First-principles data

1. tetragonal SrTiO$_{3}$ (I4/mcm, tetragonal), Au$_\text{Ti}$, charge 0, spin 1/2, about C1 symmetry, nucleus: Sr with 12 O at 2.62 to 2.97 Å, 3.38 Å from the atom with the most spin: HSE06 (remark: this charge is never the stable one; some of the distortion may be the host's own; the isotropic part lacks core polarization) ⁸⁷Sr A-tensor principal component with the smallest absolute value 0.69 MHz, principal HFCC A(⁸⁷Sr), intermediate in magnitude 0.75 MHz, ⁸⁷Sr A-tensor principal value A$_{3}$ (ordered by increasing magnitude) 0.76 MHz